We ran DFT-HSE06 on a (100) slab of AlZrTaO6 [P42nm] (9.3 Å thin film) and found that its calculated smallest direct gap is 4.784 eV.

When CdSnZnO3 [P21/m] is calculated with PBEsol+U, the calculated smallest direct gap is 1.385 eV.

When a (10-11) slab of SrAl2Ge2O8 [P-3] (11.9 Å thin film) is calculated with r²SCAN+D3(BJ)-ATM, the calculated smallest direct gap is 2.633 eV.

We ran rVV10 on a (11-20) slab of Cs2KI3 [P-3m1] (10.5 Å thin film) and found that its calculated smallest direct gap is 3.175 eV.

We ran DFT-HSE06 on TlAsS2 [P-1] and found that its calculated smallest direct gap is 1.922 eV. As measured, TlAsS2 (lorandite, P21/c) has a band gap of 1.8 eV.

We ran HISS on the (10-10) surface of beta-SrCN2 [R-3m] (3.4 Å film) and found that its calculated smallest direct gap is 2.649 eV.

When a sheet of Sb2OSSe [C2/m] (1 layer) is calculated with GW (G₀W₀@r²SCAN), the calculated smallest direct gap is 3.310 eV.

We ran DFT-r2SCAN on a (100) film of RbIn4I5 (about 11 Å thick ({310} on the underlying cubic axes), with Tl for the outermost In) and found that its calculated smallest direct gap is 2.319 eV.

We ran HISS on a slab cut parallel to the (10-10) plane of MgSc2SnO6 (thickness ≈ 9 Å, indices referred to the ordered cell) and found that its calculated smallest direct gap is 3.319 eV.

We ran DFT-r2SCAN on a (11-20) slab of Rb2LiRhBr6 [P-3m1] (7.3 Å thin film) and found that its calculated smallest direct gap is 1.913 eV.

We ran r²SCAN+D3(BJ) on an atomically thin sheet of HfSnSSe3 [Pm] (thickness of 2 layers) (remark: doubtful: the gap is so narrow that the bands may be crossed or inverted) and found that its calculated smallest direct gap is 0.926 eV.

When the (110) surface of KSrBr3 [Cmcm] (12.6 Å film) is calculated with HISS+SOC, the calculated smallest direct gap is 5.439 eV.

When a (100) slab of MgGaAs [C2] (11.1 Å thin film) is calculated with HSE12s, the calculated smallest direct gap is 0.465 eV.

When a (311) slab of diamond cubic silicon (16.4 Å thick hydrogen-passivated film) is calculated with HISS, the calculated smallest direct gap is 2.144 eV. As measured, bulk Si (Fd-3m) has a smallest direct gap of 3.4 eV (298 K, at Γ).

When a (001) slab of Sn2Se3 (tin sesquiselenide) [Pnma] (21.4 Å thin film) is calculated with optB86b-vdW, the calculated smallest direct gap is 0.463 eV.

When the (010) surface of Be2Zn3SSe4 [Cm] (5.7 Å film) is calculated with DFT-HSE06, the calculated smallest direct gap is 3.338 eV.

When Mo3S2SeTe3 [Cm] is calculated with r²SCAN+rVV10, the calculated smallest direct gap is 1.288 eV.

We ran HSEsol on Nb2W2O11 [R-3m] and found that its calculated smallest direct gap is 3.684 eV.

When an atomically thin sheet of Ga3SeS2 [Cm] (1L) is calculated with TM, the calculated smallest direct gap is 2.588 eV.

When a (10-10) slab of IrF3 (iridium trifluoride) [R-3c] (5.7 Å thin film) is calculated with DFT-PBEsol, the calculated smallest direct gap is 0.362 eV.

When the (100) surface of Mg2CdZn2Se5 [Imm2] (4.1 Å film) is calculated with DFT-HSE06, the calculated smallest direct gap is 3.497 eV.

When InAl5As6 [C2] is calculated with DFT-PBEsol, the calculated smallest direct gap is 1.409 eV.

We ran HISS on an atomically thin sheet of HfZrS4 [C2/m] (thickness of 2 layers) and found that its calculated smallest direct gap is 2.402 eV.

When a (100) slab of In3N2P [Imm2] (7.4 Å thin film) is calculated with r²SCAN+D4, the calculated smallest direct gap is 1.066 eV.